Computed values

r2SCAN+U run on ScFeSr3O6 (space group R-3c) finished: √⟨u²⟩ per Cartesian component for Sr at 0 K = 0.038 angstrom, √⟨u²⟩ per Cartesian component for Fe at 0 K = 0.039 angstrom, √⟨u²⟩ per Cartesian component for Sc at 0 K = 0.040 angstrom, √⟨u²⟩ per Cartesian component for O at 0 K = 0.058 angstrom
r2SCAN+rVV10 run on B2 cesium chloride finished: √⟨u²⟩ per Cartesian component for Cs at 0 K = 0.049 angstrom, √⟨u²⟩ per Cartesian component for Cl at 0 K = 0.066 angstrom
r2SCAN run on ordered NiGe0.125Si0.875 (space group P-1) finished: √⟨u²⟩ per Cartesian component for Ni at 0 K = 0.040 angstrom, √⟨u²⟩ per Cartesian component for Ge at 0 K = 0.038 angstrom, √⟨u²⟩ per Cartesian component for Si at 0 K = 0.047 angstrom
r2SCAN run on BaLa2Ta2N6 (space group I4/mmm) finished: √⟨u²⟩ per Cartesian component for Ba at 0 K = 0.035 angstrom, √⟨u²⟩ per Cartesian component for La at 0 K = 0.033 angstrom, √⟨u²⟩ per Cartesian component for Ta at 0 K = 0.027 angstrom, √⟨u²⟩ per Cartesian component for N at 0 K = 0.064 angstrom